First-principles data

Within B3LYP, CoPdO2 delafossite is found to have an elastic constant C33 of 586 GPa, an elastic constant C44 of 68.3 GPa and an elastic constant C66 of 106 GPa.

rock salt PbSe was studied in PBEsol, where its elastic constant C33 equals 139 GPa, its elastic constant C44 equals 17.1 GPa and its elastic constant C66 equals 17.1 GPa. In experiments on PbSe (Fm-3m), the C44 is 15.53 GPa (cubic, single crystal, 298 K).

dolomite CaMg(CO3)2 (space group R-3) was studied in PBEsol, where its elastic constant C33 equals 110 GPa, its elastic constant C44 equals 40.2 GPa and its elastic constant C66 equals 65.9 GPa. When it is measured, the C33 is 113 GPa (dolomite, 298 K) and the C44 is 39.8 GPa (dolomite, 298 K).

Within PBE+D3, rock salt EuTe is found to have an elastic constant C33 of 109 GPa, an elastic constant C44 of 15.3 GPa and an elastic constant C66 of 15.3 GPa. In the lab, it shows a C44 of 16.3 GPa (77.6 K).

Within PBE, cubic LiI is found to have an elastic constant C33 of 33.2 GPa, an elastic constant C44 of 14.3 GPa and an elastic constant C66 of 14.3 GPa. In experiments on LiI (Fm-3m), the C44 is 13.5 GPa (rock salt, single crystal).

intermetallic LiIn (space group Fd-3m, cubic) was studied in PBE, where its elastic constant C33 equals 34.6 GPa, its elastic constant C44 equals 25.0 GPa and its elastic constant C66 equals 25.0 GPa. Experimentally, it has a C44 of 26.66 GPa (single crystal, 293 K, ultrasonic).

sillenite-type Bi12SiO20 was studied in vdW-DF3-opt2, where its elastic constant C33 equals 128 GPa, its elastic constant C44 equals 26.6 GPa and its elastic constant C66 equals 26.6 GPa. In the lab, it shows a C44 of 24.7 GPa (cubic, single crystal, 298 K).

beta-AgI (space group P63mc) was studied in r²SCAN+D3, where its elastic constant C33 equals 42.4 GPa, its elastic constant C44 equals 3.7 GPa and its elastic constant C66 equals 3.9 GPa. In the lab, it shows a C33 of 35.4 GPa (β, single crystal, 298 K, constant electric field), a C44 of 3.7 GPa (wurtzite, 298 K) and a C66 of 3.99 GPa (wurtzite, 298 K).